Calculated properties

Compound  Case  Functional  Remark  log10 of the molecular desorption rate constant in s⁻¹ at 150 °C
Si(110), with one H on each top Si atom  SiHCl3 adsorbed, 1.25 nm² cell  transition-state theory on ωB97M-V//r²SCAN+rVV10  not checked against measurements  12.9